Computed values

The reaction Si-O + HCl → Si-Cl + H-O of one molecule with one Si-O bond in a-SiO2 after densification (at one 1.62 Å bond picked as typical, with the attacked Si bonded to 4 O, and the leaving O to 2 Si at an angle of 139° to the bond) was studied in PBE0-D3(BJ) on r²SCAN+rVV10 geometries (remark: barely checked against measurements; the glass is a bond-switching model; probably about 0.2 eV too low, to judge by coupled cluster on molecules; the attacked bond doesn't fully break), where its saddle-point energy (isolated molecule + pristine glass taken as zero) equals 2.26 eV and its activation energy E_a from the lowest-energy pre-reaction state at the bond equals 1.51 eV.